compound; space group; system; theory; remark; result
Co2Cu7Fe; Pm; -; PET-OMat-S (machine-learned potential); -; "shear modulus (VRH average) 55.00 GPa; E_VRH 147.1 GPa; highest zone-center phonon frequency of the computed cell 278.1 cm⁻¹; mixing energy relative to CoCu4 and CoFe4 in the R-3m structure 3.937 meV/atom; polycrystalline Poisson's ratio ν (Hill average) 0.337; longitudinal sound speed in the polycrystalline material 5.028 km s⁻¹"
GeSi2; P3m1; under uniaxial strain of -1.2% in the [0001] direction; HSEsol; -; computed band gap 0.93 eV
AlAs3Ga3Sb; Amm2; -; HSE; -; "longitudinal sound speed in the polycrystalline material 5.011 km s⁻¹; aggregate shear-wave velocity V_S 2.938 km s⁻¹; Θ_D (elastic) 334.4 K"
BiPd3; Pmmn; in the Pd3Sn lattice; HSE; -; D(E) averaged from about 0.2 eV below to about 0.2 eV above E_F 0.412 states/eV per atom
AlAs4In3; I-42m; -; HSE; without LO-TO splitting; maximum zone-center phonon frequency (no LO-TO splitting) 343 cm⁻¹
YSc2In2N5; R-3m; -; PET-OMAD-S+D3(BJ) (machine-learned potential); -; "C44 91.98 GPa; polycrystalline Poisson's ratio ν (Hill average) 0.261; longitudinal sound speed in the polycrystalline material 7.109 km s⁻¹; aggregate shear-wave velocity V_S 4.044 km s⁻¹; Θ_D (elastic) 584.1 K"
HfIn6Sc4Ti; I4/mmm; (001) biaxial strain, ε = +2.25%; r²SCAN; doubtful: two programs disagree under PBEsol; net spin moment 0.27 μB per atom
Sn4Se3S5; Cm; -; rVV10; -; enthalpy of formation -0.42 eV per atom
chalcopyrite silver aluminium selenide; -; under uniaxial strain of +2% in the [001] direction; B1WC; without LO-TO splitting; maximum zone-center phonon frequency (no LO-TO splitting) 365 cm⁻¹
RbSe3SiTl; P1; -; r²SCAN; -; enthalpy of formation -0.87 eV per atom
Al4GaP5; I-4; -; GFN1-xTB (tight binding); without LO-TO splitting; maximum zone-center phonon frequency (no LO-TO splitting) 386 cm⁻¹
Ca2RhPt3; R-3m; -; HSE; -; V/N 18.3 Å³/atom